* CuFe2InSe4 (space group I-42m): r2SCAN, at 0 K, by one route spontaneous polarisation 0.0 μC/cm²
* Nb2Te6I (space group #14): r2SCAN+rVV10, at 0 K, by one route spontaneous polarisation 0.0 μC/cm²